With DFT-r2SCAN, we obtain for an O vacancy with added 2 H near the interface of amorphous Al2O3 on β-Ga2O3(-201) (1.1 Å into the β-Ga2O3 from interface 1) (remark: one site in one model; a metastable level in HSE06; the passivant doesn't stay bonded at the defect; includes a wider rearrangement of the stack; the same calculation in HSE06 missed its lab check) a (+4/+3) trap energy level above the β-Ga2O3 valence band (E_T − E_V) of 1.78 eV and a (+3/+2) trap energy level above the β-Ga2O3 valence band (E_T − E_V) of 1.31 eV.